Calculated properties

r²SCAN gives Cu2Au3Al2 (C2/m) a DOS at EF with SOC of 0.27 per eV per atom.
r²SCAN predicts that Cs2As2OF10 (P21/m) has a dE_g/dP of 29.1 meV/GPa, a calculated volume deformation potential of the band gap aV of -0.37 eV, a calculated direct-gap volume deformation potential aV of -0.35 eV and a bulk modulus −V(∂P/∂V) of 12.7 GPa.
r²SCAN+rVV10 predicts that C9H13N3OSSn (No. 4) has a calculated E_gap of 2.25 eV.
r²SCAN gives BaRh2In9 (No. 191) an EFG tensor eigenvalue Vzz for Ba of -0.32 ×10²¹ V/m², a Ba-site field-gradient asymmetry parameter of 0.00, a Ba quadrupolar coupling magnitude of 1.84 MHz, a highest Ba NQR frequency of 0.920 MHz, an EFG tensor eigenvalue Vzz for Rh of -1.47 ×10²¹ V/m² and a Rh-site field-gradient asymmetry parameter of 0.00.
r²SCAN gives Sc2HfTiP4 (No. 10) a Sc 3d projected DOS at the Fermi level (states/eV per Sc atom) of 0.40, a Hf 5d projected DOS at the Fermi level (states/eV per Hf atom) of 0.60, a Ti 3d projected DOS at the Fermi level (states/eV per Ti atom) of 1.65 and a P 3p projected DOS at the Fermi level (states/eV per P atom) of 0.11.
r²SCAN gives HoMn2Si2 (No. 139) a mean atoms-in-molecules (AIM) charge on Ho of 1.59 e, a mean atoms-in-molecules (AIM) charge on Mn of 0.13 e and a mean atoms-in-molecules (AIM) charge on Si of -0.93 e.
r²SCAN predicts that B2 AuCd has a mean atoms-in-molecules (AIM) charge on Au of -0.57 e and a mean atoms-in-molecules (AIM) charge on Cd of 0.57 e.
r²SCAN predicts that Nb4Mn3Ru (Pmmm) has a number of electrons in occupied 4d states per Nb atom of 4.2, a mean energy of the filled niobium 4d states measured from the Fermi level of -3.13 eV, a number of electrons in occupied 3d states per Mn atom of 5.9, a mean energy of the filled manganese 3d states measured from the Fermi level of -2.14 eV, a number of electrons in occupied 4d states per Ru atom of 7.2 and a mean energy of the filled ruthenium 4d states measured from the Fermi level of -3.65 eV.
r²SCAN predicts that HfFe4In (F-43m) has a minimum Fe–Fe interatomic distance of 2.46 Å, a minimum Hf–Fe interatomic distance of 2.91 Å and a minimum Fe–In interatomic distance of 2.92 Å.
r²SCAN gives Y5MgS6 (C2/m) (remark: metallic, and in good metals electrons carry most of the heat) a bulk-to-shear modulus ratio of 1.90, a compressional wave velocity of 6.03 km/s, a transverse sound velocity of 3.35 km/s, an average acoustic velocity of 3.74 km/s, a Debye temperature TD of 406 K and a κ_min of 0.94 W/(m K).
r²SCAN+U predicts that Mn2CrF6 (P42/mnm) has an n-type DOS effective mass of 1.4 m0, an effective conduction band density of states (300 K) of 4.1e+19 cm⁻³, an E(next same-spin CB) − E(lowest CB) of 0.32 eV, a DOS effective mass m*_DOS (holes) of 35 m0, an effective DOS Nv (T = 300 K) of 5.2e+21 cm⁻³ and a spacing between the uppermost valence band and the next one of like spin of 1.01 eV.
r²SCAN gives Mo4Rh3Ir2 (C2/m) an interband contribution to ε2 at 3 eV of 28 and an interband contribution to ε2 at 5 eV of 9.8.
r²SCAN+U predicts that CrPaOsO6 (P-31c) has an EFG tensor eigenvalue Vzz for Cr of -0.67 ×10²¹ V/m², a Cr-site field-gradient asymmetry parameter of 0.03, a Cr quadrupolar coupling magnitude of 2.44 MHz, a highest Cr NQR frequency of 1.22 MHz, an EFG tensor eigenvalue Vzz for O of 7.80 ×10²¹ V/m² and an O-site field-gradient asymmetry parameter of 0.39.
r²SCAN+rVV10 gives Sr3TaP3O (Pnma) a mean atoms-in-molecules (AIM) charge on Sr of 1.49 e, a mean atoms-in-molecules (AIM) charge on Ta of 1.85 e, a mean atoms-in-molecules (AIM) charge on P of -1.67 e and a mean atoms-in-molecules (AIM) charge on O of -1.33 e.
r²SCAN predicts that Y6GaAl2 (Immm) has an unscreened Drude plasma frequency ħω_p of 1.21 eV, a minimum Drude plasma frequency over polarization directions of 1.13 eV, a lowest plasmon frequency of 12.71 eV, a quasi-static Q_LSPR (−ε1/ε2) at 633 nm of 0.17, a solar absorptance of an opaque sample of 44 % and a visible light transmission (VLT) through a 10 nm film of 30 %.
r²SCAN+rVV10 predicts that Ni2CoSe6 (No. 12) has a mean atoms-in-molecules (AIM) charge on Ni of 0.48 e, a mean atoms-in-molecules (AIM) charge on Co of 0.55 e and a mean atoms-in-molecules (AIM) charge on Se of -0.25 e.
r²SCAN+U gives RaCrF4 (I4/mcm) a spacing between the uppermost valence band and the next one of like spin of 0.06 eV.
r²SCAN+rVV10 predicts that NiIrSe4 (No. 12) has an interband contribution to ε2 at 0.5 eV of 41, an interband contribution to ε2 at 0.75 eV of 38, an interband contribution to ε2 at 1 eV of 35, an interband contribution to ε2 at 1.25 eV of 25, an interband contribution to ε2 at 1.5 eV of 21 and an interband contribution to ε2 at 2 eV of 14.
r²SCAN gives TaNiP2 (No. 62) a resistivity–mean free path product along the worst axis of 35.2 ×10⁻¹⁶ Ω m².
r²SCAN gives Ni12Al3Ge (No. 123) an EFG tensor eigenvalue Vzz for Ge of 0.84 ×10²¹ V/m², a Ge-site field-gradient asymmetry parameter of 0.00, a Ge quadrupolar coupling magnitude of 4.00 MHz and a highest Ge NQR frequency of 0.667 MHz.
r²SCAN+U predicts that CrVO4-type FeVO4 has an n-type DOS effective mass of 4.3 m0, an effective conduction band density of states (300 K) of 2.3e+20 cm⁻³, an E(next same-spin CB) − E(lowest CB) of 0.00 eV, an effective mass (holes) of 2.1 m0, a DOS effective mass m*_DOS (holes) of 2.1 m0 and an effective DOS Nv (T = 300 K) of 7.7e+19 cm⁻³.
r²SCAN predicts that LaCo2Zn (No. 160) has a ħω_p of 3.55 eV, a vF,rms of 4.09 ×10⁵ m/s, a figure of merit ρ0λ of 17.7 ×10⁻¹⁶ Ω m², a lowest Drude plasma frequency of 2.71 eV, a largest principal plasma frequency of 3.90 eV and a best-axis ρλ of 15.0 ×10⁻¹⁶ Ω m².
r²SCAN+U+rVV10 predicts that (NH4)2MnCl4·2H2O (No. 121) has an average volume per atom of 10.6 Å^3/atom.
r²SCAN gives NiPt2 (No. 139) a Ni 3d projected DOS at the Fermi level (states/eV per Ni atom) of 0.95 and a Pt 5d projected DOS at the Fermi level (states/eV per Pt atom) of 0.53.